Crystal, Symmetry, Case, Theory, Remark, net spin moment [μ_B/atom], measured
La2FeAlO6, "P4/mmm, no. 123", -, WC, doubtful, 0.2, -
barium iron tantalate, "P4/mmm, no. 123", -, PBE, not the ground state, 0.4, -
iron(II) chloride, -, 2D sheet, revPBE, -, 1.3, -
EuSrSe2, "P4/mmm, no. 123", -, PBE+U, -, 1.8, -
VNbO4, I-4m2, -0.75% uniaxial strain along [001], PBE, -, 0.3, -
Cs2FeS2, "Ibam, no. 72", -, revPBE, -, 0.8, -
MoVTi2Se8, "P2/m, no. 10", -, PBE, -, 0.1, -
RuFe2BC, "Pnnm, no. 58", -, PBE, -, 0.8, -
NaCrF3, "Cmcm, no. 63", -, PBE, -, 0.8, -
NiIrCo, "P3m1, no. 156", "+3% shear, axes [0001] and [11-20]", PBE, doubtful, 0.0, -
lanthanum titanium trioxide, "P3m1, no. 156", with the lattice vectors of LaLuO3, WC, -, 0.2, "unstrained LaTiO3 (phase not stated): saturation moment per atom = 0.0014 μB (4.2 K, weak ferromagnet)"
rutile-type chromium dioxide, -, uniaxial strain ε = +1.5% along [001], PBEsol, -, 0.7, unstrained CrO2 (P42/mnm): saturation moment per atom = 0.667 μB (0 K)